## Cd2Hg3S3Se2 (Imm2)
DFT-PBEsol results
softest optical mode frequency at q = 0 (negative if unstable): 22.01 cm-1

## Ge2TaW2Zr (P4mm)
DFT-HSE06 results
E_f: -0.27 eV/atom

## Cs2LiGaCl6 (P-3m1)
r2SCAN-L results
mean atomic volume: 26.8 Å³ per atom

## HgS3TeZn3 (P3m1)
DFT-PBEsol results
mean atomic volume: 22.5 Å³ per atom